Computed values

Task: estimate the HSE06 ΔSCF on r2SCAN+rVV10 geometries result for a surface Mg atom (bonded to 5 O, and to Cl of the adsorbate; 0.1 Å above the adsorbate-free surface's top heavy atom; one of 3 alike) beside intact adsorbed SiHCl3 on clean MgO(100) slab (adsorbate coverage of 0.71 per nm²) (remark: its lab check passed, but had no case like this; a bond of the surface opens).
Answer: core-level Mg 2p3/2 binding-energy shift (relative to the substrate's own line) 0.79 eV